First-principles data

According to LAK on r2SCAN geometries, an In atom (bonded to 6 O and 1 H; to 7 O without the defect; 2.03 Å from the defect) at interstitial H (charge -1; as H on metal; nearest metals In at 1.9 Å, In at 2.0 Å, In at 2.8 Å, In at 2.8 Å and In at 3.3 Å) in In2O3 in the amorphous phase (remark: such values missed their lab check, which had only other elements; a learned potential made the glass; usually not the lowest form at this charge) has a ¹¹⁵In quadrupole coupling C_Q (eQV_zz/h) of -127 MHz.
According to DFT-r2SCAN, an In atom (bonded to 6 O; 3.69 Å from the defect) at interstitial H (charge -1; as H on metal; nearest metals Zn at 1.7 Å, Zn at 1.9 Å, In at 2.2 Å, Ga at 2.7 Å and Ga at 3.1 Å) in a-InGaZnO4 cooled at a rate of 3 × 10¹² K/s (remark: such values missed their lab check, which had only other elements; a learned potential made the glass; usually not the lowest form at this charge; includes a lasting rearrangement of the glass) has a ¹¹⁵In quadrupole coupling C_Q (eQV_zz/h) of -147 MHz and an asymmetry parameter of the nuclear quadrupole interaction of 0.26.
According to r2SCAN with semicore states, an In atom (bonded to 5 O at 2.06 to 2.17 Å) in amorphous InGaZnO_x (In/Ga/Zn molar ratio 3/1/1) (defect-free, quenched sample 4) (remark: such values missed their lab check, which had only other elements; a learned potential made the glass) has a ¹¹⁵In quadrupole coupling C_Q (eQV_zz/h) of 142 MHz.
According to LAK on r2SCAN geometries, an In atom (bonded to 6 O; to 5 O without the defect; 3.92 Å from the defect) at an O vacancy (charge 0; the missing O was bonded to 2 In and 1 Ga; nearest metals Ga at 1.6 Å, In at 2.0 Å, In at 2.6 Å, In at 2.9 Å and In at 3.7 Å) in non-crystalline In-Ga oxide of metal composition In:Ga = 3:1 (remark: such values missed their lab check, which had only other elements; a learned potential made the glass) has a ¹¹⁵In quadrupole coupling C_Q (eQV_zz/h) of 115 MHz.
At the LAK on r2SCAN geometries level, an In atom (bonded to 6 O; to 5 O without the defect; 2.76 Å from the defect) at interstitial H (charge -1; as a hydroxyl; nearest metals Ga at 2.5 Å, Ga at 2.6 Å, In at 2.7 Å, In at 2.7 Å and In at 2.8 Å) in amorphous In-Ga-Zn oxide (In:Ga:Zn = 2:1:1) (remark: such values missed their lab check, which had only other elements; a learned potential made the glass; metals trap two of the electrons, and in HSE06 such forms are almost never as stable as charge +1; includes a lasting rearrangement of the glass) shows a ¹¹⁵In quadrupole coupling C_Q (eQV_zz/h) of 230 MHz.
According to LAK on r2SCAN geometries, an In atom (neighbours O at 1.96, 2.08, 2.10 and 2.14 Å; nearest metal Ga at 3.14 Å; 2.45 Å from the defect) at an O vacancy (charge +2; the missing O was bonded to 1 In, 1 Ga and 2 Zn; nearest metals In at 2.4 Å, Zn at 2.5 Å, Zn at 2.8 Å, Ga at 3.0 Å and Ga at 3.3 Å) in amorphous InGaZnO_x (In/Ga/Zn molar ratio 1/3/2) (remark: such values missed their lab check, which had only other elements; a learned potential made the glass) has a ¹¹⁵In quadrupole coupling C_Q (eQV_zz/h) of -292 MHz and an asymmetry parameter of the nuclear quadrupole interaction of 0.46.
At the LAK on r2SCAN geometries level, an In atom (bonded to 6 O; 3.91 Å from the defect) at interstitial H (charge -1; as H on metal; nearest metals Zn at 1.6 Å, Zn at 1.9 Å, Zn at 2.6 Å, Ga at 2.8 Å and Zn at 3.2 Å) in amorphous InGaZnO_x (In/Ga/Zn molar ratio 1/1/2) (remark: such values missed their lab check, which had only other elements; a learned potential made the glass; usually not the lowest form at this charge) shows a ¹¹⁵In quadrupole coupling C_Q (eQV_zz/h) of -293 MHz.
According to HSE06 on r2SCAN geometries, an In atom (bonded to 5 O; 2.68 Å from the defect) at interstitial H (charge -1; as H on metal; nearest metals Zn at 1.7 Å, Zn at 1.7 Å, In at 2.7 Å, In at 3.2 Å and Zn at 3.4 Å) in amorphous InGaZnO_x (In/Ga/Zn molar ratio 2/1/2) (remark: such values missed their lab check, which had only other elements; a learned potential made the glass; usually not the lowest form at this charge) has a ¹¹⁵In quadrupole coupling C_Q (eQV_zz/h) of -202 MHz.
According to LAK on r2SCAN geometries, an In atom (bonded to 5 O; 2.91 Å from the defect) at interstitial H (charge -1; as a hydroxyl; nearest metals In at 2.6 Å, Ga at 2.7 Å, In at 2.8 Å, In at 2.9 Å and In at 2.9 Å) in amorphous In-Ga-Zn oxide (In:Ga:Zn = 2:2:1) (remark: such values missed their lab check, which had only other elements; a learned potential made the glass; the structure isn't a minimum in HSE06; metals trap two of the electrons, and in HSE06 such forms are almost never as stable as charge +1; includes a lasting rearrangement of the glass; the sign means little, as η is near 1) has a ¹¹⁵In quadrupole coupling C_Q (eQV_zz/h) of 194 MHz.
According to DFT-r2SCAN, an In atom (bonded to 5 O; to 6 O without the defect; 2.34 Å from the defect) at an O vacancy (charge 0; the missing O was bonded to 3 In and 1 Zn; nearest metals In at 1.5 Å, Zn at 1.8 Å, In at 2.3 Å, In at 2.9 Å and Zn at 3.3 Å) in amorphous In-Ga-Zn oxide (In:Ga:Zn = 5:1:6) (remark: such values missed their lab check, which had only other elements; a learned potential made the glass) has a ¹¹⁵In quadrupole coupling C_Q (eQV_zz/h) of 259 MHz and an asymmetry parameter of the nuclear quadrupole interaction of 0.62.
At the HSE06 on r2SCAN geometries level, an In atom (bonded to 6 O; 3.99 Å from the defect) at an O vacancy (charge 0; the missing O was bonded to 2 In and 2 Ga; nearest metals In at 2.0 Å, In at 2.0 Å, Ga at 2.1 Å, Ga at 2.5 Å and Ga at 3.1 Å) in non-crystalline In-Ga oxide of metal composition In:Ga = 1:5 (remark: such values missed their lab check, which had only other elements; a learned potential made the glass) shows a ¹¹⁵In quadrupole coupling C_Q (eQV_zz/h) of -117 MHz.
At the LAK on r2SCAN geometries level, an In atom (bonded to 6 O; 3.60 Å from the defect) at an O vacancy holding one H (charge -1; as H on metal; the missing O was bonded to 2 In and 1 Ga; nearest metals Ga at 2.0 Å, In at 2.7 Å, In at 3.0 Å, In at 3.1 Å and In at 3.4 Å) in amorphous In-Ga-Zn oxide (In:Ga:Zn = 10:1:1) (remark: such values missed their lab check, which had only other elements; a learned potential made the glass; it may ionize in a larger cell; metals trap two of the electrons, and in HSE06 such forms are almost never as stable as charge +1; includes a lasting rearrangement of the glass) shows a ¹¹⁵In quadrupole coupling C_Q (eQV_zz/h) of -205 MHz.
According to DFT-r2SCAN, an In atom (bonded to 5 O; 3.86 Å from the defect) at interstitial H (charge +1; as a hydroxyl; nearest metals In at 2.6 Å, Zn at 2.6 Å, In at 2.7 Å, In at 3.1 Å and In at 3.2 Å) in non-crystalline In-Zn oxide of metal composition In:Zn = 2:1 (remark: such values missed their lab check, which had only other elements; a learned potential made the glass; includes a lasting rearrangement of the glass) has a ¹¹⁵In quadrupole coupling C_Q (eQV_zz/h) of 390 MHz and an asymmetry parameter of the nuclear quadrupole interaction of 0.88.
At the HSE06 on r2SCAN geometries level, an In atom (bonded to 6 O; 3.23 Å from the defect) at an O vacancy holding one H (charge -1; as H on metal; the missing O was bonded to 4 In; nearest metals Ga at 1.7 Å, In at 1.7 Å, In at 1.8 Å, In at 3.2 Å and Zn at 3.6 Å) in amorphous InGaZnO_x (In/Ga/Zn molar ratio 4/1/1) (remark: such values missed their lab check, which had only other elements; a learned potential made the glass; it may ionize in a larger cell; metals trap two of the electrons, and in HSE06 such forms are almost never as stable as charge +1) shows a ¹¹⁵In quadrupole coupling C_Q (eQV_zz/h) of -194 MHz.
According to HSE06 on r2SCAN geometries, an In atom (bonded to 6 O at 2.08 to 2.31 Å) in non-crystalline In-Ga oxide of metal composition In:Ga = 2:1 (defect-free, quenched sample 1) (remark: such values missed their lab check, which had only other elements; a learned potential made the glass) has a ¹¹⁵In quadrupole coupling C_Q (eQV_zz/h) of -136 MHz.
According to DFT-r2SCAN, an In atom (bonded to 5 O; to 6 O without the defect; 3.67 Å from the defect) at an O vacancy holding two H (charge 0; as two H on metals; the missing O was bonded to 1 In, 1 Ga and 2 Zn; nearest metals Ga at 1.8 Å, Zn at 1.8 Å, Zn at 2.5 Å, In at 2.9 Å and Zn at 3.5 Å) in amorphous InGaZnO_x (In/Ga/Zn molar ratio 1/3/6) (remark: such values missed their lab check, which had only other elements; a learned potential made the glass; includes a lasting rearrangement of the glass) has a ¹¹⁵In quadrupole coupling C_Q (eQV_zz/h) of 252 MHz and an asymmetry parameter of the nuclear quadrupole interaction of 0.46.
According to HSE06 on r2SCAN geometries, an In atom (bonded to 5 O at 2.12 to 2.22 Å) in amorphous InGaZnO_x (In/Ga/Zn molar ratio 5/1/3) (defect-free, quenched sample 4) (remark: such values missed their lab check, which had only other elements; a learned potential made the glass) has a ¹¹⁵In quadrupole coupling C_Q (eQV_zz/h) of -197 MHz.